orthorhombic FeCoPd$_{2}$ (space group #47), copper replacing iron, sublattice concentration 1/8 | DFT-PBE | cell parameter a: 2.696 Å | b-axis lattice constant: 3.747 Å | lattice constant c: 5.397 Å | mean distance between the dopant and its 12 nearest neighbours: 2.699 Å | atomic volume change ΔΩ/Ω$_{0}$: -0.033 %
CrF3 (space group R-3c), (10-10) surface, 5.7 Å film | DFT-r2SCAN | EA: 5.72 eV
(0001)-oriented omega-phase Zr surface, 8.3 Å thin film | PET-MAD-S 1.6 (machine-learned potential) | surface energy: 2.25 J/m^2 [experimental value: Zr (α (hcp), P63/mmc): mean surface energy 1.9 J/m²]
NbSe2, As substituting for Se in a sheet, under -0.75% of biaxial strain in its plane, 4.17% As | DFT (LDA) | DOS near E$_{F}$ (about ±0.4 eV): 0.704 states/eV per atom
WSi$_{2}$, (0001) film, t ≈ 9 Å, outermost Si atoms replaced with As | RPBE | electron work function: 4.04 eV
berndtite (SnS$_{2}$) (space group #164), sheet, 4 monolayers | DFT (LDA) | EA: 5.56 eV [experimental value: SnS2 (P-3m1): electron affinity 4.16 eV (single crystal, 300 K, slight surface contamination, possible band bending, XPS and IPES)]
monoclinic Hf$_{2}$ZrTi$_{2}$S$_{10}$ (space group #5), sheet, 2 monolayers | PBE+D3(BJ) | EA: 5.59 eV
Li3As (space group Pm-3m), (111) surface, 6.8 Å film | DFT-PBEsol | surface energy: 0.52 J/m^2
monoclinic Ni$_{3}$In$_{2}$Bi$_{2}$ (space group #12) | MACE-MPA-0 (machine-learned potential) | volume: 19.8 Å3/atom
chalcopyrite AgInS2 (space group I-42d), (110) surface, 6.2 Å film | PBEsol+D3(BJ) | EA: 4.41 eV
hcp Cd, gallium on a lattice site, sublattice concentration 1/36 | DFT-PBEsol | substitution energy E$_{sub}$: 0.32 eV
hexagonal TiMoS$_{4}$ (space group #187), arsenic replacing sulfur (next to 3 Mo), sublattice concentration 1/16 | r²SCAN+D3(BJ) | cell parameter a: 3.266 Å | lattice constant c: 11.94 Å | mean distance between the dopant and its 3 nearest neighbours: 2.537 Å | atomic volume change ΔΩ/Ω$_{0}$: -0.234 %
(010)-oriented orthorhombic GeSe$_{2}$ surface (space group #43), 15.7 Å thin film | TPSS | ionization energy: 5.87 eV
D022 VNi$_{3}$ (space group #139) | DFT-r2SCAN | DOS near E$_{F}$ (about ±0.4 eV): 0.762 states/eV per atom
(110)-oriented thortveitite-type Mg$_{2}$As$_{2}$O$_{7}$ surface, 15.3 Å thin film | DFT-PBEsol | avg. NN distance r$_{NN}$: 1.762 Å | film thickness t from the outermost nuclear positions: 14.64 Å | minimum distance between any two atoms: 1.687 Å
LaTaN2O (space group Fmmm) | DFT-PBEsol | enthalpy of formation: -2.10 eV per atom
monoclinic Hf$_{2}$PbSi$_{3}$N$_{8}$ (space group #6) | SevenNet-l3i5 (machine-learned potential) (remark: doubtful: the cell and its end members may not have kept one structure) | ΔE$_{mix}$ vs. P$\bar{6}$ Pb$_{3}$Si$_{3}$N$_{8}$ and P$\bar{6}$ Hf$_{3}$Si$_{3}$N$_{8}$: 2.015 meV atom⁻¹
LaAu (space group Pm-3m), (110) surface, 21.0 Å film | DFT-PBEsol | surface energy: 0.77 J/m^2
monoclinic Pb$_{3}$Sn$_{3}$S$_{3}$Te$_{2}$Se (space group #8) | r²SCAN+rVV10 | enthalpy of formation: -0.51 eV per atom
SrF$_{2}$, (111) film, t ≈ 10 Å, outermost F atoms replaced with Cl | revPBE+D3(BJ) | ionization energy: 8.85 eV
rhombohedral SiC (space group #160), gallium replacing silicon, -1% (111) epitaxial strain, dopant fraction 1/16 | DFT-PBE | cell parameter a: 3.065 Å | lattice constant c: 7.647 Å | mean distance between the dopant and its 4 nearest neighbours: 1.996 Å | atomic volume change ΔΩ/Ω$_{0}$: 0.604 %
(100)-oriented tetragonal La$_{2}$Ni$_{2}$In surface (space group #127), 3.8 Å thin film | DFT-r2SCAN | electron work function: 2.37 eV
zinc-blende InSb, neutral hydrogen interstitial, Sb-rich case, periodic cell with 32 atoms | PET-OMat-S+D3(BJ) (machine-learned potential) | ΔE$_{f}$: 0.88 eV
rhombohedral C (space group #166), sheet, 4 monolayers | optB86b-vdW | energy of cleavage: 0.44 J/m^2